[DFT-r2SCAN] elemental silicon (Si) (space group Fd3̄m), ordered substitutional alloy with B occupying 1/32 of the Si sites, neutral Si₃₁B supercell, space group I4̄3m, (111)[112̄] shear, all other stress components relaxed: stored elastic energy under 21% shear deformation = 128.6 meV atom⁻¹, stored elastic energy under 24.5% shear deformation = 166.9 meV atom⁻¹, stored elastic energy under 28% shear deformation = 206.4 meV atom⁻¹, stored elastic energy under 31.5% shear deformation = 248.3 meV atom⁻¹, stored elastic energy under 35% shear deformation = 290.5 meV atom⁻¹
[DFT-r2SCAN] aluminium nitride (AlN) (space group P6₃mc), ordered substitutional alloy with Fe occupying 1/8 of the Al sites, wurtzite-type, uncharged Al₇FeN₈ cell in space group P3m1, under pure shear stress along [1̄21̄0] on (101̄0), remaining stresses relaxed: stored elastic energy under 21% shear deformation = 151.8 meV atom⁻¹, stored elastic energy under 22.9% shear deformation = 175.4 meV atom⁻¹, stored elastic energy under 24.5% shear deformation = 194.3 meV atom⁻¹, stored elastic energy under 26.2% shear deformation = 215.3 meV atom⁻¹, stored elastic energy under 28% shear deformation = 235.4 meV atom⁻¹